Computed values

When Ca5O4Se (C2/m) is calculated with DFT-r2SCAN, the cell volume per atom is 16.9 A^3/atom.